Calculated properties

Crystal  System  Theory  Remark  Initial-state contribution to the O 1s binding energy shift from the average over O atoms in the defect-free film [eV]  ΔE_B(O 1s, initial state) with respect to the same site in the defect-free cell [eV]
amorphous indium-zinc oxide (1:3 In:Zn)  O atom (bonded to 1 In and 3 Zn; 3.28 Å from the defect) at an O vacancy (charge +2; the missing O was bonded to 1 In and 3 Zn; nearest metals Zn at 2.2 Å, Zn at 2.2 Å, In at 2.6 Å, Zn at 2.6 Å and Zn at 3.5 Å)  r2SCAN meta-GGA  not checked against measurements; a learned potential made the glass; without the cell's charged background, about 0.2 eV higher per unit of positive charge; with the core hole its sign may differ  0.24  0.35
amorphous In-Zn oxide (In:Zn = 1:1)  O atom (bonded to 2 In and 2 Zn; 3.37 Å from the defect) at interstitial H (charge -1; as a hydroxyl; nearest metals Zn at 2.4 Å, Zn at 2.5 Å, Zn at 2.6 Å, Zn at 2.8 Å and In at 3.3 Å)  r2SCAN meta-GGA  not checked against measurements; a learned potential made the glass; it may ionize in a larger cell; metals trap two of the electrons, and in HSE06 such forms are almost never as stable as charge +1; without the cell's charged background, about 0.2 eV higher per unit of positive charge; with the core hole its sign may differ  0.34  -0.06
a-InGaZnO (In:Ga:Zn = 3:2:1)  O atom (bonded to 1 In and 2 Ga; 3.14 Å from the defect) at an O vacancy holding one H (charge -1; as H on metal; the missing O was bonded to 1 In, 1 Ga and 1 Zn; nearest metals Zn at 1.9 Å, Ga at 1.9 Å, In at 2.2 Å, Ga at 3.2 Å and In at 3.7 Å)  r2SCAN meta-GGA  not checked against measurements; a learned potential made the glass; metals trap two of the electrons, and in HSE06 such forms are almost never as stable as charge +1; without the cell's charged background, about 0.2 eV higher per unit of positive charge; with the core hole its sign may differ  0.26  -0.03
amorphous Ga-Zn oxide (Ga:Zn = 1:5)  O atom (bonded to 1 Ga and 3 Zn; 2.68 Å from the defect) at an O vacancy (charge 0; the missing O was bonded to 2 Ga and 1 Zn; nearest metals Ga at 1.5 Å, Ga at 1.5 Å, Zn at 2.1 Å, Zn at 3.0 Å and Zn at 3.4 Å)  r2SCAN meta-GGA  not checked against measurements; a learned potential made the glass; with the core hole its sign may differ  0.30  -0.10